Calculated properties

With HSE06-D3(BJ)//r2SCAN+rVV10 with a CCSD(T) cluster correction, we obtain for the etch step (*O)SiF3 + HCOOH(g) → *OH + SiF3(OCHO)(g) (HCOOH breaking the last Si-O back bond; once the site has reacted with 2 HF) on amorphous SiO2 with 4.1 OH per nm² (at the Si that starts bonded to F at 1.56, F at 1.57, F at 1.57 and O at 1.60 Å, whose 1.60 Å bond breaks, 1.45 nm² cell) (remark: r2SCAN+rVV10 missed its lab check on barriers; a better way to the gas may need less; a higher saddle may lie on the way; one patch of a glass that a learned potential made; one site of one small amorphous model; the saddle covers only a later part of the step; the surface is metastable, as it has a lower form) a ΔE_overall (maximum of later-state minus earlier-state energy, incl. desorption) of 1.20 eV.
Calculations on outward diffusion of Cl at the Al-terminated θ-CuAl2(001) surface (1.4 Cl atoms/nm², from its most stable site 2.15 to 4.3 Å deep to that up to 2.15 Å deep) with RPBE on rescaled rev-vdW-DF2 geometries (remark: not checked against measurements; metastable, as a structure with a displaced host atom lies lower) yield an Ea (overall, without ZPE) of 0.63 eV.
Calculations on the etch step (*Si)3Si• + CCl4(g) → (*Si)3SiCl + CCl3(g) (the dangling bond taking Cl from CCl4) on Si(111), with one F on each top Si atom (1.15 nm² cell) with rev-vdW-DF2//r2SCAN+rVV10 (remark: r2SCAN+rVV10 missed its lab check on barriers; no saddle was found; semilocal DFT tends to lower or remove radicals' barriers; the barrier from the intact adsorbed state is unknown) yield a max_(i<j) (Ej − Ei) along the reaction path, including desorption of 0.24 eV.
Calculations on inward diffusion of N at the Rh(110) surface (1.6 N atoms/nm², from its most stable site up to 2.15 Å deep to that 2.15 to 4.3 Å deep) with RPBE on rescaled rev-vdW-DF2 geometries (remark: run without spin, though it may be magnetic) yield an Ea (overall, without ZPE) of 2.14 eV.
With RPBE on rescaled rev-vdW-DF2 geometries, we obtain for C diffusing outward at the W(110) surface (1.8 C atoms/nm², from its most stable site up to 2.15 Å deep to that on the surface) an Ea (overall, without ZPE) of 0.95 eV.
With RPBE on rescaled rev-vdW-DF2 geometries, we obtain for inward diffusion of H at the Mo(110) surface (1.8 H atoms/nm², from its most stable site up to 2.15 Å deep to that 2.15 to 4.3 Å deep) an Ea (overall, without ZPE) of 0.24 eV.
With rev-vdW-DF2//r2SCAN+rVV10, we obtain for the etch step *RuCl + *Cl → RuCl2(g) (the Ru is an adatom, and takes Cl from the terrace) on Ru(0001) bearing 4.0 terrace Cl per nm² (1.01 nm² cell) (remark: not checked against measurements; a higher saddle may lie on the way; the open-shell product is less sure) a max_(i<j) (Ej − Ei) along the reaction path, including desorption of 5.10 eV.
Calculations on the reaction O-H* + Ru(EtCp)(dmpd) → O-Ru(EtCp)* + Hdmpd (first ligand exchange; dmpd = 2,4-dimethylpentadienyl) on α-Al2O3(0001), hydroxylated, 15.3 bridging OH groups/nm² (1.37 nm² cell) with HSE06-D3(BJ)//r2SCAN+rVV10 (remark: r2SCAN+rVV10 missed its lab check on barriers; a higher saddle may lie on the way; a lower path may exist; includes a rearrangement after desorption; the saddle covers only part of the step) yield a ΔE‡_overall, largest rise from any state to a subsequent one, desorption step included of 3.14 eV.